Calculated properties

| Formula | Case | Method | Remark | Result |
|---|---|---|---|---|
| exchange reaction NbBr5(g) + BCl3(g) → NbBr4Cl(g) + BBrCl2(g) | - | transition-state theory with Eckart tunneling on ωB97M-V//ωB97X-D3(BJ) | not checked against measurements | log10 rate constant (cm3 molecule-1 s-1, 100 °C, high-P limit) -17.1; log10 rate constant (cm3 molecule-1 s-1, 200 °C, high-P limit) -16.7; log10 rate constant (cm3 molecule-1 s-1, 300 °C, high-P limit) -16.4; log10 rate constant (cm3 molecule-1 s-1, 400 °C, high-P limit) -16.2 |
| the gas-phase protolysis SiH2(N(CH3)2)(NH2) + NH3 → SiH(N(CH3)2)(NH2)2 + H2 | - | transition-state theory with Eckart tunneling on ωB97M-V//ωB97X-D3(BJ) | this method missed its lab check on rates | log10 rate constant (cm3 molecule-1 s-1, 100 °C, high-P limit) -32.7; log10 rate constant (cm3 molecule-1 s-1, 200 °C, high-P limit) -29.0; log10 rate constant (cm3 molecule-1 s-1, 300 °C, high-P limit) -26.4; log10 rate constant (cm3 molecule-1 s-1, 400 °C, high-P limit) -24.6 |
| CpRh(C4H6) + CH3OH gas-phase protolysis to Rh(CH2CHCHCH2)(CH3O) + CpH | - | transition-state theory with Eckart tunneling on r2SCAN-D4//ωB97X-D3(BJ) | the same calculation in ωB97M-V missed its lab check on rates | log10 rate constant (cm3 molecule-1 s-1, 100 °C, high-P limit) -30.9; log10 rate constant (cm3 molecule-1 s-1, 200 °C, high-P limit) -26.4; log10 rate constant (cm3 molecule-1 s-1, 300 °C, high-P limit) -24.1; log10 rate constant (cm3 molecule-1 s-1, 400 °C, high-P limit) -22.6 |
| gas-phase conversion of Ta(CH3)Cl2I2 to TaCl2I3 via protonolysis by HI with release of CH4 | - | transition-state theory with Eckart tunneling on ωB97M-V//ωB97X-D3(BJ) | this method missed its lab check on rates | log10 rate constant (cm3 molecule-1 s-1, 100 °C, high-P limit) -20.7; log10 rate constant (cm3 molecule-1 s-1, 200 °C, high-P limit) -19.4; log10 rate constant (cm3 molecule-1 s-1, 300 °C, high-P limit) -18.5; log10 rate constant (cm3 molecule-1 s-1, 400 °C, high-P limit) -17.9 |
| CrO2Cl2(g) + CH3CH(CH3)OH(g) → CrO2(CH3CH(CH3)O)Cl(g) + HCl(g) | - | transition-state theory with Eckart tunneling on CCSD(T)//ωB97X-D3(BJ) | the same calculation in ωB97M-V missed its lab check on rates; its basis overbinds saddles with such heavy atoms, so the barrier is probably too low | log10 rate constant (cm3 molecule-1 s-1, 100 °C, high-P limit) -21.4; log10 rate constant (cm3 molecule-1 s-1, 200 °C, high-P limit) -20.2; log10 rate constant (cm3 molecule-1 s-1, 300 °C, high-P limit) -19.4; log10 rate constant (cm3 molecule-1 s-1, 400 °C, high-P limit) -18.8 |
| the gas-phase protolysis RuCl4 + N2H4 → Ru(NH2NH)Cl3 + HCl | - | transition-state theory with Eckart tunneling on ωB97M-V//ωB97X-D3(BJ) | this method missed its lab check on rates; in ωB97M-V at 300 °C it's limited by collisions, so only an upper bound; a ground state's spin is unsure; needs a change of spin, so may be far slower; overstated, as the saddle lies below the reactants | log10 k_HPL (triplet pathway, T = 100 °C, k in cm³/molecule/s) -9.4; log10 k_HPL (triplet pathway, T = 200 °C, k in cm³/molecule/s) -9.3; log10 k_HPL (triplet pathway, T = 300 °C, k in cm³/molecule/s) -9.4; log10 k_HPL (triplet pathway, T = 400 °C, k in cm³/molecule/s) -9.5 |
| the gas-phase abstraction Rh(acac)3 + CH3 → Rh(CH3C(O)CHC(CH2)O)(acac)2 + CH4 | acac: acetylacetonate | transition-state theory with Eckart tunneling on PBE0-D3(BJ)//ωB97X-D3(BJ) | not checked against measurements | log10 rate constant (cm3 molecule-1 s-1, 100 °C, high-P limit) -15.7; log10 rate constant (cm3 molecule-1 s-1, 200 °C, high-P limit) -15.2; log10 rate constant (cm3 molecule-1 s-1, 300 °C, high-P limit) -14.8; log10 rate constant (cm3 molecule-1 s-1, 400 °C, high-P limit) -14.5 |
| the gas-phase ligand exchange WHBr4 + SiH4 → WH2Br3 + SiH3Br | - | transition-state theory with Eckart tunneling on r2SCAN-D4//ωB97X-D3(BJ) (ωB97X-V for some structures) | not checked against measurements; strong spin-orbit coupling is left out | log10 rate constant (cm3 molecule-1 s-1, 100 °C, high-P limit) -21.1; log10 rate constant (cm3 molecule-1 s-1, 200 °C, high-P limit) -19.5; log10 rate constant (cm3 molecule-1 s-1, 300 °C, high-P limit) -18.4; log10 rate constant (cm3 molecule-1 s-1, 400 °C, high-P limit) -17.6 |
| gas-phase ligand exchange Cu(dmap)2 + BCl3 → Cu(dmap)Cl + BCl2OCH(CH2N(CH3)2)(CH3) | dmap: 1-dimethylamino-2-propoxide | transition-state theory with Eckart tunneling on PW6B95-D3(BJ)//ωB97X-D3(BJ) | not checked against measurements; in ωB97M-V at 300 °C it's limited by collisions, so only an upper bound; overstated, as the saddle lies below the reactants | log10 rate constant (cm3 molecule-1 s-1, 100 °C, high-P limit) -9.6; log10 rate constant (cm3 molecule-1 s-1, 200 °C, high-P limit) -9.6; log10 rate constant (cm3 molecule-1 s-1, 300 °C, high-P limit) -9.5; log10 rate constant (cm3 molecule-1 s-1, 400 °C, high-P limit) -9.5 |
| the gas-phase protolysis WCl5 + CH3CH2OH → W(CH3CH2O)Cl4 + HCl | - | transition-state theory with Eckart tunneling on r2SCAN-D4//ωB97X-D3(BJ) | the same calculation in ωB97M-V missed its lab check on rates; overstated, as the saddle lies below the reactants; strong spin-orbit coupling is left out | log10 rate constant (cm3 molecule-1 s-1, 100 °C, high-P limit) -11.4; log10 rate constant (cm3 molecule-1 s-1, 200 °C, high-P limit) -12.1; log10 rate constant (cm3 molecule-1 s-1, 300 °C, high-P limit) -12.4; log10 rate constant (cm3 molecule-1 s-1, 400 °C, high-P limit) -12.7 |
| gas-phase abstraction Ir(EtCp)(CO)2 + H → Ir(cyclo[C(CHCH3)CHCHCHCH])(CO)2 + H2 | - | transition-state theory with Eckart tunneling on PW6B95-D3(BJ)//ωB97X-D3(BJ) | not checked against measurements | log10 rate constant (cm3 molecule-1 s-1, 100 °C, high-P limit) -13.0; log10 rate constant (cm3 molecule-1 s-1, 200 °C, high-P limit) -12.6; log10 rate constant (cm3 molecule-1 s-1, 300 °C, high-P limit) -12.3; log10 rate constant (cm3 molecule-1 s-1, 400 °C, high-P limit) -12.0 |
| exchange reaction WH2Cl3(g) + SiH4(g) → WH3Cl2(g) + SiH3Cl(g) | - | transition-state theory with Eckart tunneling on ωB97M-V//ωB97X-D3(BJ) | not checked against measurements; a structure keeps a stray imaginary mode; strong spin-orbit coupling is left out | log10 rate constant (cm3 molecule-1 s-1, 100 °C, high-P limit) -22.4; log10 rate constant (cm3 molecule-1 s-1, 200 °C, high-P limit) -20.7; log10 rate constant (cm3 molecule-1 s-1, 300 °C, high-P limit) -19.5; log10 rate constant (cm3 molecule-1 s-1, 400 °C, high-P limit) -18.6 |
| the gas-phase protolysis TaH3Cp2 + CH3C(O)OH → TaH2(CH3C(O)O)Cp2 + H2 | - | transition-state theory with Eckart tunneling on PBE0-D3(BJ)//ωB97X-D3(BJ) | the same calculation in ωB97M-V missed its lab check on rates; part of the path wasn't followed, so the barrier may be higher | log10 rate constant (cm3 molecule-1 s-1, 100 °C, high-P limit) -26.0; log10 rate constant (cm3 molecule-1 s-1, 200 °C, high-P limit) -23.7; log10 rate constant (cm3 molecule-1 s-1, 300 °C, high-P limit) -22.1; log10 rate constant (cm3 molecule-1 s-1, 400 °C, high-P limit) -21.0 |
| oxidative addition reaction Ru(CH2CHCHCH2)(CO)2 + CH4 → RuH(CH2CHCHCH2)(CH3)(CO)2 in the gas phase | - | transition-state theory with Eckart tunneling on r2SCAN-D4//ωB97X-D3(BJ) | the same calculation in ωB97M-V missed its lab check on rates; may be far slower at low pressure | log10 rate constant (cm3 molecule-1 s-1, 100 °C, high-P limit) -21.8; log10 rate constant (cm3 molecule-1 s-1, 200 °C, high-P limit) -20.0; log10 rate constant (cm3 molecule-1 s-1, 300 °C, high-P limit) -18.8; log10 rate constant (cm3 molecule-1 s-1, 400 °C, high-P limit) -17.9 |
| exchange reaction GeH4(g) + SiCl4(g) → GeH3Cl(g) + SiHCl3(g) | - | transition-state theory with Eckart tunneling on CCSD(T)//ωB97X-D3(BJ) | not checked against measurements; its basis overbinds saddles with such heavy atoms, so the barrier is probably too low | log10 rate constant (cm3 molecule-1 s-1, 100 °C, high-P limit) -42.5; log10 rate constant (cm3 molecule-1 s-1, 200 °C, high-P limit) -36.2; log10 rate constant (cm3 molecule-1 s-1, 300 °C, high-P limit) -32.1; log10 rate constant (cm3 molecule-1 s-1, 400 °C, high-P limit) -29.2 |
| gas-phase reaction Ta(N(CH3)2)5 + CH3OH → Ta(N(CH3)2)4(CH3O) + HN(CH3)2 | - | transition-state theory with Eckart tunneling on r2SCAN-D4//ωB97X-D3(BJ) | the same calculation in ωB97M-V missed its lab check on rates; overstated, as the saddle lies below the reactants | log10 rate constant (cm3 molecule-1 s-1, 100 °C, high-P limit) -12.9; log10 rate constant (cm3 molecule-1 s-1, 200 °C, high-P limit) -13.5; log10 rate constant (cm3 molecule-1 s-1, 300 °C, high-P limit) -13.8; log10 rate constant (cm3 molecule-1 s-1, 400 °C, high-P limit) -14.0 |